Simulation summary

Sc4HfN4 (I4/m)
functional: r2SCAN
free-carrier plasma frequency: 3.37 eV
root mean square (RMS) electron velocity on the Fermi surface: 4.70 ×10⁵ m/s
electrical resistivity times electron MFP: 21.7 ×10⁻¹⁶ Ω m²
lowest Drude plasma frequency: 2.69 eV
maximum plasma energy ħω_p: 3.66 eV
ρλ product along the best axis: 19.8 ×10⁻¹⁶ Ω m²

Ti6ZnTe2 (P-62m)
functional: r2SCAN
free-carrier plasma frequency: 1.56 eV
root mean square (RMS) electron velocity on the Fermi surface: 1.98 ×10⁵ m/s
electrical resistivity times electron MFP: 42.5 ×10⁻¹⁶ Ω m²
lowest Drude plasma frequency: 1.33 eV
maximum plasma energy ħω_p: 1.95 eV
ρλ product along the best axis: 30.0 ×10⁻¹⁶ Ω m²

TaFeRuZn (F-43m)
functional: r2SCAN
free-carrier plasma frequency: 2.00 eV
root mean square (RMS) electron velocity on the Fermi surface: 2.56 ×10⁵ m/s
electrical resistivity times electron MFP: 36.8 ×10⁻¹⁶ Ω m²

Mg5InBi4 (C2/m)
functional: r²SCAN+rVV10
free-carrier plasma frequency: 2.60 eV
root mean square (RMS) electron velocity on the Fermi surface: 7.14 ×10⁵ m/s
electrical resistivity times electron MFP: 55.1 ×10⁻¹⁶ Ω m²
lowest Drude plasma frequency: 1.00 eV
maximum plasma energy ħω_p: 3.65 eV
ρλ product along the best axis: 28.7 ×10⁻¹⁶ Ω m²

Ca3NiSn3 (C2/m)
functional: r2SCAN
free-carrier plasma frequency: 2.83 eV
root mean square (RMS) electron velocity on the Fermi surface: 4.67 ×10⁵ m/s
electrical resistivity times electron MFP: 30.7 ×10⁻¹⁶ Ω m²
lowest Drude plasma frequency: 1.99 eV
maximum plasma energy ħω_p: 3.92 eV
ρλ product along the best axis: 16.6 ×10⁻¹⁶ Ω m²

Mn3Pd7Cu2 (Fmmm)
functional: r2SCAN
free-carrier plasma frequency: 4.22 eV
root mean square (RMS) electron velocity on the Fermi surface: 5.36 ×10⁵ m/s
electrical resistivity times electron MFP: 15.6 ×10⁻¹⁶ Ω m²
lowest Drude plasma frequency: 3.93 eV
maximum plasma energy ħω_p: 4.61 eV
ρλ product along the best axis: 13.4 ×10⁻¹⁶ Ω m²

NaTlUS3 (P2_1/m)
functional: r²SCAN+rVV10
free-carrier plasma frequency: 0.28 eV
root mean square (RMS) electron velocity on the Fermi surface: 0.50 ×10⁵ m/s
electrical resistivity times electron MFP: 473 ×10⁻¹⁶ Ω m²
lowest Drude plasma frequency: 0.10 eV
maximum plasma energy ħω_p: 0.45 eV
ρλ product along the best axis: 227 ×10⁻¹⁶ Ω m²

La2Ir3ZnSn4 (P-4m2)
functional: r2SCAN
free-carrier plasma frequency: 3.82 eV
root mean square (RMS) electron velocity on the Fermi surface: 4.66 ×10⁵ m/s
electrical resistivity times electron MFP: 16.7 ×10⁻¹⁶ Ω m²
lowest Drude plasma frequency: 2.03 eV
maximum plasma energy ħω_p: 4.46 eV
ρλ product along the best axis: 12.7 ×10⁻¹⁶ Ω m²

LuCo4B4 (P4_2/nmc)
functional: r2SCAN
free-carrier plasma frequency: 2.10 eV
root mean square (RMS) electron velocity on the Fermi surface: 2.18 ×10⁵ m/s
electrical resistivity times electron MFP: 28.0 ×10⁻¹⁶ Ω m²
lowest Drude plasma frequency: 1.18 eV
maximum plasma energy ħω_p: 2.44 eV
ρλ product along the best axis: 21.7 ×10⁻¹⁶ Ω m²

Zr4Ta2Ga3C3 (C2/c)
functional: r2SCAN
free-carrier plasma frequency: 2.67 eV
root mean square (RMS) electron velocity on the Fermi surface: 3.82 ×10⁵ m/s
electrical resistivity times electron MFP: 29.0 ×10⁻¹⁶ Ω m²
lowest Drude plasma frequency: 2.08 eV
maximum plasma energy ħω_p: 2.95 eV
ρλ product along the best axis: 25.9 ×10⁻¹⁶ Ω m²

Sr2AuGa3 (Pmm2)
functional: r2SCAN
free-carrier plasma frequency: 3.48 eV
root mean square (RMS) electron velocity on the Fermi surface: 6.47 ×10⁵ m/s
electrical resistivity times electron MFP: 29.2 ×10⁻¹⁶ Ω m²
lowest Drude plasma frequency: 2.15 eV
maximum plasma energy ħω_p: 3.99 eV
ρλ product along the best axis: 21.3 ×10⁻¹⁶ Ω m²

VMo2Pd8 (C2/m)
functional: r2SCAN
free-carrier plasma frequency: 2.22 eV
root mean square (RMS) electron velocity on the Fermi surface: 1.89 ×10⁵ m/s
electrical resistivity times electron MFP: 21.0 ×10⁻¹⁶ Ω m²
lowest Drude plasma frequency: 2.06 eV
maximum plasma energy ħω_p: 2.44 eV
ρλ product along the best axis: 18.1 ×10⁻¹⁶ Ω m²